Computed values

compound & system & theory & remark & result \\
\hline
gas-phase reaction Al(CH3CH(CH3)O)(CH3)2 + Si(OH)2(OSiH3)2 → Al(OSi(OH)(OSiH3)2)(CH3CH(CH3)O)(CH3) + CH4 & second reactant: a molecular model of a geminal silanol; surface modeled: silica & transition-state theory with Eckart tunneling on ωB97M-V//ωB97X-D3(BJ) & not checked against measurements; overstated, as the saddle lies below the reactants & log₁₀ reaction probability per collision (100 °C, high-pressure limit) -3.5; log₁₀ reaction probability per collision (200 °C, high-pressure limit) -4.7; log₁₀ reaction probability per collision (300 °C, high-pressure limit) -5.4; log₁₀ reaction probability per collision (400 °C, high-pressure limit) -5.9 \\
clean Mo(110) & reaction MoCl5 → MoCl4* + Cl* at a full inhibitor layer of hexanethiol (bound by HexSH → C6H13* + S* + ½ H2; 2.6 per nm²), 1.54 nm² cell, gas at 10 Pa & transition-state theory on rev-vdW-DF2//r2SCAN+rVV10 & not checked against measurements; an upper limit; the inhibitors move aside, over an unknown barrier; with estimated vibrations & base-10 logarithm of the reactive sticking coefficient, 400 °C 0.0 \\
gas-phase ligand exchange between HfI4 and Al(CH3)3 to form Hf(CH3)I3 and Al(CH3)2I & - & transition-state theory with Eckart tunneling on ωB97M-V//ωB97X-D3(BJ) & not checked against measurements; a lower saddle may exist; one step's saddle wasn't found in DFT; overstated, as the saddle lies below the reactants & log₁₀ reaction probability per collision (100 °C, high-pressure limit) -5.3; log₁₀ reaction probability per collision (200 °C, high-pressure limit) -5.3; log₁₀ reaction probability per collision (300 °C, high-pressure limit) -5.2; log₁₀ reaction probability per collision (400 °C, high-pressure limit) -5.1 \\
hydroxylated m-ZrO2(-111), bridging OH coverage 4.5 nm⁻² & reaction O-H* + Hf(NMe2)4 → O-Hf(NMe2)3* + HNMe2 (Hf(NMe2)4 = tetrakis(dimethylamido)hafnium) at a full inhibitor layer of aniline (bound by aniline + OH* → C6H6N* + H2O; 2.3 per nm²), less one molecule per cell,, 1.33 nm² cell, gas at 10 Pa & transition-state theory on rev-vdW-DF2//r2SCAN+rVV10 & not checked against measurements; other bonds change too; with estimated vibrations & base-10 logarithm of the reactive sticking coefficient, 250 °C 0.0 \\
gas-phase ligand exchange between SiCl4 and BH3 to form SiHCl3 and BH2Cl & - & transition-state theory with Eckart tunneling on ωB97M-V//ωB97X-D3(BJ) & not checked against measurements & log₁₀ reaction probability per collision (100 °C, high-pressure limit) -12.7; log₁₀ reaction probability per collision (200 °C, high-pressure limit) -10.8; log₁₀ reaction probability per collision (300 °C, high-pressure limit) -9.6; log₁₀ reaction probability per collision (400 °C, high-pressure limit) -8.7 \\
gas-phase reaction Si(CH3)3(N(CH3)2) + C6H5OH → Si(CH3)3(OC6H5) + HN(CH3)2 & second reactant: a molecular model of a phenolic hydroxyl; surface modeled: an oxidised carbon mask, or a resist & transition-state theory with Eckart tunneling on ωB97M-V//ωB97X-D3(BJ) & not checked against measurements; part of the path wasn't followed, so the barrier may be higher & log₁₀ reaction probability per collision (100 °C, high-pressure limit) -13.7; log₁₀ reaction probability per collision (200 °C, high-pressure limit) -12.3; log₁₀ reaction probability per collision (300 °C, high-pressure limit) -11.5; log₁₀ reaction probability per collision (400 °C, high-pressure limit) -10.9 \\
gas-phase protolysis Ir(C2H4)2Cp + HI → Ir(C2H4)2I + CpH & - & transition-state theory with Eckart tunneling on ωB97M-V//ωB97X-D3(BJ) & this method missed its lab check on rates & log₁₀ reaction probability per collision (100 °C, high-pressure limit) -18.8; log₁₀ reaction probability per collision (200 °C, high-pressure limit) -15.8; log₁₀ reaction probability per collision (300 °C, high-pressure limit) -13.9; log₁₀ reaction probability per collision (400 °C, high-pressure limit) -12.5 \\
amorphous RuO2 film on Ru(0001) bearing 3.8 OH/nm² (model of the native oxide on Ru) & reaction Ru(tmm)(CO)3 → Ru(tmm)(CO)2* + CO (Ru(tmm)(CO)3 = tricarbonyl(trimethylenemethane)ruthenium), 1.57 nm² cell, gas at 10 Pa & transition-state theory on optB88-vdW//r2SCAN+rVV10 & r2SCAN+rVV10 missed its lab check on sticking probabilities; its electronic state is in doubt; one patch of a glass that a learned potential made; other bonds change too; with estimated vibrations & base-10 logarithm of the reactive sticking coefficient, 250 °C -8.6 \\
gas-phase silylation Al(CH3CH(CH3)O)(CH3)2 + SiH4 → Al(CH3CH(CH3)O)(SiH3)(CH3) + CH4 & - & transition-state theory with Eckart tunneling on ωB97M-V//ωB97X-D3(BJ) & not checked against measurements & log₁₀ reaction probability per collision (100 °C, high-pressure limit) -26.0; log₁₀ reaction probability per collision (200 °C, high-pressure limit) -21.6; log₁₀ reaction probability per collision (300 °C, high-pressure limit) -18.6; log₁₀ reaction probability per collision (400 °C, high-pressure limit) -16.4 \\
conversion of MoO2I2 and SiH3N(CH3)2 into MoO2(N(CH3)2)I and SiH3I by ligand exchange in the vapor phase & - & transition-state theory with Eckart tunneling on ωB97M-V//ωB97X-D3(BJ) & not checked against measurements & log₁₀ reaction probability per collision (100 °C, high-pressure limit) -12.2; log₁₀ reaction probability per collision (200 °C, high-pressure limit) -11.1; log₁₀ reaction probability per collision (300 °C, high-pressure limit) -10.3; log₁₀ reaction probability per collision (400 °C, high-pressure limit) -9.8 \\
TiN (100), bare & reaction [C2H5S]* + MoO2Cl2 → Cl* + [C2H5S]MoO2Cl at a full inhibitor layer of ethanethiol (bound by EtSH → C2H5S* + ½ H2; 5.0 per nm²), 1.78 nm² cell, gas at 10 Pa & transition-state theory on rev-vdW-DF2//r2SCAN+rVV10 & not checked against measurements; an upper limit; with estimated vibrations & base-10 logarithm of the reactive sticking coefficient, 400 °C 0.0 \\
a-TiO2 with an OH site density of 4.1 sites/nm² & reaction [C2H5O]* + MoO2Cl2 → Cl* + [C2H5O]MoO2Cl at a full inhibitor layer of ethanol (bound by EtOH + OH* → C2H5O* + H2O; 4.1 per nm²), less one molecule per cell,, 1.46 nm² cell, gas at 10 Pa & transition-state theory on optB88-vdW//r2SCAN+rVV10 & not checked against measurements; no saddle was found; one patch of a glass that a learned potential made; the products lie above the transition state; with estimated vibrations & base-10 logarithm of the reactive sticking coefficient, 400 °C -0.2 \\